Calculated properties

AuInS3 (space group C2/c)
functional: PBE+D3(BJ)
hole eff. mass (directional harmonic avg.): 0.988 m_0